First-principles data

We ran HSE06+D3 on C17H22B10 in P-1 and found that its calculated min. direct gap is 2.864 eV. When Ga4NAs2P in R3m (external pressure of 7.5 GPa) is calculated with DFT-PBEsol, the atomic volume is 17.7 Å³/atom. When FeGe2 in I4/mcm is calculated with DFT-r2SCAN, the atomic volume is 14.3 Å³/atom. When Hg3Mg5S7Se in P3m1 is calculated with DFT-PBEsol, the heat of formation is -0.92 eV/atom. When Nb12InAl3 in Pmmm is calculated with DFT-r2SCAN, the DOS within ~0.4 eV of EF is 1.128 states/eV per atom. We ran DFT-PBEsol on CaBi2GeO6 in R3 (lattice parameters set to CaBi2NbO6 values) and found that its strong-absorption edge at α = 10 × 10⁴ cm⁻¹ is 2.900 eV, its spectral reflectance at 589 nm is 22.34 %, its real refractive index (589 nm) is 2.793, its Im(ñ) at 589 nm is 0.000, its real refractive index (193 nm) is 1.554 and its Im(ñ) at 193 nm is 1.613. When AgSnGe2Te4 in P2/m (ε_[010] = +0.75%, uniaxial) is calculated with DFT-PBEsol, the atomic volume is 26.2 Å³/atom. When BaLa2O4 in Cmcm (ε_[100] = +1.5%, uniaxial) is calculated with DFT-r2SCAN (remark: doubtful), the directional harmonic mean hole mass ⟨1/mh*⟩⁻¹ is 1.758 mₑ.